Calculated properties

AlCoFe₁₈Mo₄Lu₁₂ (P-3m1, No. 164), double counting: fixed, bands: r2scan, kelvin: 600 / r2SCAN+DMFT at 600 K with a fixed double counting, paramagnetic / Eg (DMFT, paramagnetic) 0.0 eV / maximum persistent local magnetic moment along one axis in the paramagnetic state (DMFT) 1.07 μB / max. local √⟨m_z²⟩ (DMFT) 2.07 μB
BaSc2O4 (C2/c) / r2SCAN meta-GGA / ΔHf -3.61 eV/atom
Fe₂Ni₃Y₃O₁₂ (Ia-3d, No. 230) / r2SCAN+U / total magnetic moment per atom 0.05 μB/atom
Ru₃FeMg₃Sb₂TeO₂₀ (Cmm2, No. 35) / r2SCAN meta-GGA / energy gain ΔE of the lowest spin order identified, collinear or noncollinear, vs. the candidate's own order 0.0 meV per magnetic atom / non-collinear energy gain ΔE at fixed cell and atomic positions 0.0 meV per magnetic atom / energy lowering from the most stable collinear to a non-collinear spin structure 0.0 meV per magnetic atom / E(lowest coplanar or collinear) − E(noncoplanar) 0.0 meV per magnetic atom / ΔE = E(FM) − E(lowest order, noncollinear included) 0.0 meV per magnetic atom / magnetisation μ₀M with spins free to rotate 0.12 T
elemental bismuth (Bi) (I4₁/amd, No. 141), NSP calculation / r2SCAN+rVV10 / volumetric mass density 10.53 g/cm³ / cohesive energy 2.46 eV/atom / D(EF) 0.522 per eV per atom; vs experiment: Bi (R-3m): density = 9.78 g/cm³ (printed as specific gravity); Bi (rhombohedral, R-3m): cohesive energy = 2.18 eV per atom
Lu2RuCd (Pm-3m) / r2SCAN meta-GGA / bulk modulus B 96 GPa
In₃NiO₆ (Pcca, No. 54) / r2SCAN+U (remark: the magnetic order is undecided) / largest atomic magnetic moment 1.64 μB / magnetization 0.10 T / energy by which FM order is favored over the best competing order 0.0 meV per magnetic atom
Y₂Eu₂Se₅ (I4/mmm, No. 139) / r2SCAN meta-GGA (remark: the magnetic order is undecided) / total magnetic moment per atom 1.51 μB/atom
Fe₄TaTiGe₂ (P4/mmm, No. 123), double counting: fixed, bands: pbesol, kelvin: 600 / PBEsol+DMFT at 600 K with a fixed double counting, paramagnetic / Eg (DMFT, paramagnetic) 0.0 eV / effective mass enhancement from dynamical mean-field theory 1.79 / DMFT Sommerfeld coefficient per mole of formula units 31.3 mJ/(mol K²) / maximum persistent local magnetic moment along one axis in the paramagnetic state (DMFT) 0.45 μB / max. local √⟨m_z²⟩ (DMFT) 1.71 μB
AgMgCa₄Si₂ (I4/mcm, No. 140) / r2SCAN meta-GGA / bulk modulus B 47 GPa
Ga₃ScO₃ (C2/m, No. 12) / r2SCAN meta-GGA / volume per atom 14.2 Å³ per atom
SnZrHfO₆ (P2₁/c, No. 14) / r2SCAN+rVV10 / volume per atom 11.7 Å³ per atom